Computed values

gaseous ClF2, name: chlorine difluoride | binary-encounter-Bethe (BEB) theory on G0W0 levels//ωB97X-D3(BJ) (remark: not checked against measurements) | total electron ionization cross section at 15 eV 0.155 Å² | total electron ionization cross section at 20 eV 1.01 Å² | total electron ionization cross section at 30 eV 2.74 Å² | total electron ionization cross section at 50 eV 4.60 Å² | total electron ionization cross section at 70 eV 5.32 Å² | total electron ionization cross section at 100 eV 5.58 Å²